Crystal  Case  Functional  Result
reactant complex of the gas-phase protolysis Cu(hfac)(vtms) + CH3OH → Cu(CH3O)(vtms) + Hhfac  singlet; Hhfac: hexafluoroacetylacetone (enol), hfac: hexafluoroacetylacetonate, vtms: vinyltrimethylsilane, SiC5H12  ωB97X-D3(BJ)  length of the Cu–O bond that is cleaved in the reaction 1.99 Å; Cu–O Mayer BO (bond cleaved in the reaction) 0.73; length of the H–O bond that is cleaved in the reaction 0.97 Å; H–O Mayer BO (bond cleaved in the reaction) 0.95; Cu-O bond distance (bond that forms during the reaction) 2.39 Å; Mayer bond order for the copper–oxygen bond established in the course of the reaction 0.16
gas-phase protolysis Cu(acac)2 + (CH3)3CNH2 → Cu((CH3)3CNH)(acac) + Hacac  Hacac: acetylacetone (enol), acac: acetylacetonate  ωB97X-D3(BJ)  reacting Cu-O bond length in reactant 1 1.92 Å; Cu-O Mayer BO (reacting bond, reactant 1) 1.16; Cu partial charge in the first reactant (Hirshfeld scheme) 0.65 e; r(H-N) for the reacting bond of reactant 2 1.02 Å; H-N Mayer BO (reacting bond, reactant 2) 0.99